First-principles data

According to r2SCAN, an O atom (of a hydroxyl; neighbours Ga at 1.90 Å (which has 4 O), In at 2.22 Å (6 O), In at 2.47 Å (6 O); H at 1.038 Å; 1.04 Å from the defect) at interstitial H (charge -1; as a hydroxyl; nearest metals Ga at 2.3 Å, Ga at 2.4 Å, In at 2.8 Å, In at 2.8 Å and Zn at 2.9 Å) in amorphous In-Ga-Zn oxide (In:Ga:Zn = 1:1:2) (remark: not checked against measurements; a learned potential made the glass; it may ionize in a larger cell; metals trap two of the electrons, and in HSE06 such forms are almost never as stable as charge +1; includes a lasting rearrangement of the glass; without the cell's charged background, about 0.2 eV higher per unit of positive charge; with the core hole its sign may differ) has an O 1s binding energy shift in the initial-state approximation, relative to the O mean in the pristine film of 0.92 eV and a change in the atom's initial-state O 1s binding energy on introducing the defect of 0.66 eV.